Calculated properties

At the DFT (r2SCAN) level, KNb(PO₄)₂ [C2/m, No. 12] shows a magnetic moment of 0.00 μB/atom. At the DFT (r2SCAN) level, SrLa₂O₄ [I-42d, No. 122] shows a magnetic moment of 0.00 μB/atom. According to DFT (r2SCAN), K2LiVO4 [C2221] has a magnetic moment of 0.00 μB/atom. At the r2SCAN+U level, CrO [C2/m, No. 12] shows a magnetic moment of 0.00 μB/atom. At the DFT (r2SCAN) level, Na₂CrO₄ [I-4, No. 82] shows a magnetic moment of 0.00 μB/atom. At the DFT (r2SCAN) level, Na2MnF4 [Pbam] (remark: the magnetic order is undecided) shows a magnetic moment of 0.00 μB/atom. According to DFT (r2SCAN), Hf(SeO₃)₂ [Pnnm, No. 58] has a magnetic moment of 0.00 μB/atom. At the DFT (r2SCAN) level, Mn₂Co₅P [P4/mmm, No. 123] shows a magnetic moment of 1.88 μB/atom.